First-principles data

As1 Pt2 [No. 139]
functional: LDA
near-Fermi-level density of states (DOS, window half-width ≈ 0.2 eV): 0.294 states/eV per atom
⟨vF⟩: 8.312 10⁵ m/s

Ag1 In3 P2 Se2 [No. 115]
functional: PBEsol
bulk modulus B0: 60 GPa

Al1 N3 Sc2 [No. 71], pressurized to 4 GPa
functional: r2SCAN
calculated electronic band gap: 0.85 eV

Ag1 Au1 Ge1 Se4 Zn1 [No. 82]
functional: MS0
volume: 24.5 Å^3/atom